Simulation summary

* Ca4Au5Ge2 (P2/m): DFT-r2SCAN ε′(633 nm) -9.2, imaginary part of the dielectric constant at a wavelength of 633 nm 13